gray arsenic (uniaxial strain ∥ [11-20]: -3%, transverse dimensions constant) was studied in HSE06+D3(BJ), where its density of states within about 0.2 eV of the Fermi level equals 0.056 states/eV per atom, its energy relative to the unstrained cell equals 10.27 meV/atom and its uniaxial stress, positive in tension equals -5.442 GPa.
Within mBEEF, tetragonal PbGe4C (I-4m2) (external pressure of 3 GPa) is found to have a density of states within about 0.2 eV of the Fermi level of 0.245 states/eV per atom.
Within LDA (VWN), tetragonal TaNi6Sn intermetallic (P4/mmm) (+2% biaxial strain parallel to (110)) is found to have a density of states within about 0.2 eV of the Fermi level of 0.620 states/eV per atom.
tetragonal hafnium tungsten nitride Hf2WN3 (I4/mmm) was studied in PBEsol, where its density of states within about 0.2 eV of the Fermi level equals 0.433 states/eV per atom, its shear modulus (Hill average) equals 116.2 GPa, its Young's modulus (Hill average) equals 308.7 GPa, its elastic constant C11 equals 517.5 GPa, its elastic constant C12 equals 298.4 GPa and its elastic constant C13 equals 110.6 GPa.
Within r²SCAN+rVV10, Ag8Al (I4/mmm) is found to have a density of states within about 0.2 eV of the Fermi level of 0.261 states/eV per atom.
Within optB88-vdW, rhombohedral Hf3S2SeTe3 (R3) (-2% biaxial strain parallel to (0001)) is found to have a density of states within about 0.2 eV of the Fermi level of 0.229 states/eV per atom.
Within rVV10, trigonal Pt3TeS2Se3 (P3m1) is found to have a density of states within about 0.2 eV of the Fermi level of 0.302 states/eV per atom, a shear modulus (Hill average) of 29.35 GPa, a Young's modulus (Hill average) of 73.97 GPa, an elastic constant C11 of 157.1 GPa, an elastic constant C12 of 52.27 GPa and an elastic constant C13 of 34.79 GPa.
cubic Li2AgIn intermetallic (F-43m) was studied in LDA, where its density of states within about 0.2 eV of the Fermi level equals 0.309 states/eV per atom and its mean Fermi velocity equals 10.54 10⁵ m/s.
tetragonal ThSiSe (I4/mmm) (+3% shear, axes [110] and [001]) was studied in HSE12s, where its density of states within about 0.2 eV of the Fermi level equals 0.082 states/eV per atom, its energy relative to the unstrained cell equals 4.210 meV/atom and its shear stress equals 1.926 GPa.
cubic TaMn4Ru intermetallic (F-43m) (-2% biaxial strain parallel to (111)) was studied in BEEF-vdW, where its density of states within about 0.2 eV of the Fermi level equals 1.024 states/eV per atom, its energy relative to the unstrained cell equals 15.97 meV/atom and its mean in-plane stress, positive in tension equals -10.30 GPa.
tetragonal VZrCN (P4/nmm) was studied in vdW-DF-C09, where its density of states within about 0.2 eV of the Fermi level equals 0.466 states/eV per atom.
orthorhombic MgZn2Ga3 intermetallic (Cmmm) was studied in OFR2, where its density of states within about 0.2 eV of the Fermi level equals 0.339 states/eV per atom.
Pt2GeSi (Fm-3m) (on the lattice of Ru2GeSi) was studied in LDA, where its density of states within about 0.2 eV of the Fermi level equals 0.296 states/eV per atom and its mean Fermi velocity equals 10.28 10⁵ m/s.
Mo2Sn3Sb (Fmm2) was studied in PBEsol, where its density of states within about 0.2 eV of the Fermi level equals 0.503 states/eV per atom.
Within PBEsol, trigonal Mo3AlNi2 intermetallic (P3m1) is found to have a density of states within about 0.2 eV of the Fermi level of 0.997 states/eV per atom.
tetragonal SrLa2Cu intermetallic (P4mm) (cell parameters taken from SrLa2Ag) was studied in PBEsol, where its density of states within about 0.2 eV of the Fermi level equals 1.193 states/eV per atom, its mean Fermi velocity equals 2.501 10⁵ m/s, its Drude plasma energy (mean over directions) equals 3.129 eV, its Drude plasma energy (in the basal plane) equals 3.338 eV, its Drude plasma energy (along c) equals 2.660 eV and its resistivity times mean free path, ρλ (mean over directions) equals 18.61 10⁻¹⁶ Ω m².